Calculated properties

crystal & symmetry & system & experiment & theory & remark & result \\
\hline
Li2 Se4 Sn1 Zn1 & Pc, #7 & - & band gap = 2.0 eV (monoclinic) & DFT-HSE06 & - & theoretical largest spacing between adjacent energy levels near the Fermi level 2.610 eV; theoretical ε(lowest unoccupied) − ε(highest occupied) 2.610 eV \\
B2 K1 O6 Ta1 & Pmn2$_1$, #31 & O-site P (PO) (site 2 of 4), 1-in-24 replacement & - & DFT-HSE06 & doubtful & theoretical largest spacing between adjacent energy levels near the Fermi level 1.753 eV \\
ordered Mg$_{0.5}$Zn$_{0.5}$S$_{0.75}$Se$_{0.25}$ & R3m, #160 & Zn-site Al (AlZn) (next to 4 S), 1-in-8 replacement & - & DFT-PBEsol & - & theoretical largest spacing between adjacent energy levels near the Fermi level 1.637 eV; theoretical ε(lowest unoccupied) − ε(highest occupied) 0.000 eV \\
ordered WSe$_{0.5}$Te$_{1.5}$ & Cm, #8 & - & - & DFT-HSE06 & - & theoretical largest spacing between adjacent energy levels near the Fermi level 1.265 eV; theoretical ε(lowest unoccupied) − ε(highest occupied) 1.265 eV \\
ordered MoS$_{0.75}$Se$_{0.5}$Te$_{0.75}$ & Pm, #6 & - & - & DFT-HSE06 & - & theoretical largest spacing between adjacent energy levels near the Fermi level 1.183 eV; theoretical ε(lowest unoccupied) − ε(highest occupied) 1.183 eV \\
Ga2 In1 N3 & Pmn2$_1$, #31 & - & - & RS-DDH & - & theoretical largest spacing between adjacent energy levels near the Fermi level 1.481 eV; theoretical ε(lowest unoccupied) − ε(highest occupied) 1.481 eV \\
ordered Ga$_{0.625}$Al$_{0.375}$As$_{0.875}$Sb$_{0.125}$ & Pm, #6 & - & - & DFT-r2SCAN & - & theoretical largest spacing between adjacent energy levels near the Fermi level 0.764 eV; theoretical ε(lowest unoccupied) − ε(highest occupied) 0.764 eV \\
wurtz-kesterite copper zinc silicon sulfide & - & Si-site Sb (SbSi), 1-in-4 replacement & undoped Cu2ZnSiS4 (β): optical gap = 3.2 eV (powder, approximate, edge from α/β mixture, diffuse reflectance) & DFT-HSE06 & - & theoretical largest spacing between adjacent energy levels near the Fermi level 1.290 eV; theoretical ε(lowest unoccupied) − ε(highest occupied) 0.678 eV; net spin magnetisation per cell 1 μB; largest local spin magnetic moment μ$_{spin}$ 0.152 μB \\